Computed values

In2O3 (Ia-3) with P on 3.12% of the In sites (9.5×10²⁰ cm⁻³), periodic array of neutral dopants, site beside 6 O, at the undoped r2SCAN lattice, site symmetry 2, no spin-orbit coupling by LAK on r2SCAN geometries (remark: not checked against measurements) -> Fermi energy measured from the bottom of the conduction band for rigid filling of the undoped host bands with as many electrons 1.654 eV, electronic density of states at EF from the undoped band structure, rigidly filled with the same number of conduction electrons 2.4e+21 per eV per cm³
ZnO (P63mc) with Bi on 2.78% of the Zn sites (1.2×10²¹ cm⁻³), periodic array of neutral dopants, at the undoped r2SCAN lattice, no spin-orbit coupling by HSE06 on r2SCAN geometries (remark: not checked against measurements) -> Fermi energy measured from the bottom of the conduction band for rigid filling of the undoped host bands with as many electrons 1.175 eV, electronic density of states at EF from the undoped band structure, rigidly filled with the same number of conduction electrons 1.9e+21 per eV per cm³
Al-site-doped AlP (F-43m) with 3.8×10²⁰ Sn atoms per cm³ (1.56% of that sublattice), non-SOC calculation, ordered array of neutral impurities, host at its undoped r2SCAN lattice constants by r2SCAN (remark: not checked against measurements) -> electron Fermi energy (EF − Ec) with the donors replaced by host atoms and their electrons compensated by jellium 0.234 eV
Si-doped In2O3 (Ia-3, 4.8×10²⁰ cm⁻³, 1.56% of In sites substituted), ordered array of neutral impurities, 6 nearest-neighbor O, pure host's r2SCAN lattice, local symmetry -3, spin-orbit coupling neglected by r2SCAN (remark: not checked against measurements; another form is close in energy, and other methods may prefer it) -> EF − EC 0.845 eV
Se-site-doped ZnSe (F-43m) with 6.9×10²⁰ Cl atoms per cm³ (3.12% of that sublattice), non-SOC calculation, ordered array of neutral impurities, host at its undoped r2SCAN lattice constants by HSE06 on r2SCAN geometries (remark: not checked against measurements) -> Fermi energy measured from the bottom of the conduction band for rigid filling of the undoped host bands with as many electrons 1.194 eV, electronic density of states at EF from the undoped band structure, rigidly filled with the same number of conduction electrons 1.7e+21 per eV per cm³
2H-MoS2 (P63/mmc) with Re on 4.17% of the Mo sites (7.7×10²⁰ cm⁻³), bulk layered crystal, periodic array of neutral dopants, at the undoped r2SCAN+rVV10 lattice, no spin-orbit coupling by r2SCAN on r2SCAN+rVV10 geometries (remark: not checked against measurements; the sampled k-points may miss some valleys) -> electron Fermi energy (EF − Ec) with the donors replaced by host atoms and their electrons compensated by jellium 0.106 eV
Cl-doped wurtzite CdS (P6₃mc) with Cl on 1.39% of the S sites (2.8×10²⁰ cm⁻³), without spin-orbit coupling, r2SCAN+rVV10 cell size and shape kept as before doping, periodically spaced neutral dopants by r2SCAN (remark: not checked against measurements) -> EF − EC 0.672 eV
α-Ga2O3 (R-3c) doped with Ge on 3.12% of the Ga sites (1.3×10²¹ cm⁻³), non-SOC calculation, ordered array of neutral impurities, host at its undoped r2SCAN lattice constants by HSE06 on r2SCAN geometries (remark: not checked against measurements) -> electron Fermi energy (EF − Ec) with the donors replaced by host atoms and their electrons compensated by jellium 1.335 eV
2H-MoSe2 (P63/mmc) with Cl on 1.56% of the Se sites (5.0×10²⁰ cm⁻³), bulk layered crystal, periodic array of neutral dopants, at the undoped r2SCAN+rVV10 lattice, site symmetry 3m, no spin-orbit coupling by LAK on r2SCAN+rVV10 geometries (remark: not checked against measurements; another form is close in energy, and other methods may prefer it; the sampled k-points may miss some valleys) -> electron Fermi energy (EF − Ec) with the donors replaced by host atoms and their electrons compensated by jellium 0.109 eV
cubic SrTiO3 (Pm-3m) with La on 12.5% of the Sr sites (2.1×10²¹ cm⁻³), periodic array of neutral dopants, at the undoped r2SCAN lattice, no spin-orbit coupling by HSE06 on r2SCAN geometries (remark: not checked against measurements; forms that distort the whole host were lower) -> EF − EC 0.257 eV
anatase TiO2 (I41/amd) doped with H on 0.781% of the O sites (4.6×10²⁰ cm⁻³), non-SOC calculation, ordered array of neutral impurities, host at its undoped r2SCAN lattice constants by TASK on r2SCAN geometries (remark: not checked against measurements) -> EF − EC 0.193 eV
InGaZnO4 (R3m) with Sb on 4% of the Zn sites (4.9×10²⁰ cm⁻³), crystal with Ga and Zn in separate layers, periodic array of neutral dopants, at the undoped r2SCAN lattice, site symmetry m, no spin-orbit coupling by r2SCAN (remark: not checked against measurements) -> EF − EC 0.587 eV